Simulation summary

| Formula | Case | Functional | Shortest Ti-Mo bond length between adsorbate and surface [angstrom] |
|---|---|---|---|
| TiF4(ads) on clean Mo(110) | coverage 0.89 per nm², intact | vdW-DF2 | 2.73 |